DFT results

AgLi3Cs2Cl4I2 in No. 1 by HSE06 (remark: doubtful: it includes the strain energy of another functional's geometry) -> mixing energy relative to CsLi2Cl2I and CsAg2Cl2I in the P21/m structure -0.586 meV per atom
AgLiCsCl2I in No. 4 by HSE06 (remark: doubtful: it includes the strain energy of another functional's geometry) -> mixing energy relative to CsLi2Cl2I and CsAg2Cl2I in the P21/m structure 1.186 meV per atom